First-principles data

compound, symmetry, method, volume [Å³ per atom]
H3Li2Pd2, "Cmmm, orthorhombic", r2SCAN, 8.8
RuS4Zn, "P21/c, monoclinic", HSE06, 16.0